DFT results

Calculations on orthorhombic CuF5Ru (space group Imm2, #44) with r2SCAN yield a mean atoms-in-molecules (AIM) charge on Cu of 1.22 e, a mean atoms-in-molecules (AIM) charge on Ru of 2.04 e and a mean atoms-in-molecules (AIM) charge on F of -0.65 e. Calculations on monoclinic CuLaSe2 (space group P21/c, #14) with r2SCAN+rVV10 yield a mean atoms-in-molecules (AIM) charge on La of 1.82 e, a mean atoms-in-molecules (AIM) charge on Cu of 0.36 e and a mean atoms-in-molecules (AIM) charge on Se of -1.09 e. Calculations on Na2AgBr3 (space group Immm) with r2SCAN+rVV10 yield a mean atoms-in-molecules (AIM) charge on Na of 0.87 e, a mean atoms-in-molecules (AIM) charge on Ag of 0.53 e and a mean atoms-in-molecules (AIM) charge on Br of -0.76 e. Calculations on CaAg(SeO3)2 (space group C2/c) with r2SCAN yield a mean atoms-in-molecules (AIM) charge on Ag of 0.98 e, a mean atoms-in-molecules (AIM) charge on Ca of 1.68 e, a mean atoms-in-molecules (AIM) charge on Se of 2.02 e and a mean atoms-in-molecules (AIM) charge on O of -1.12 e.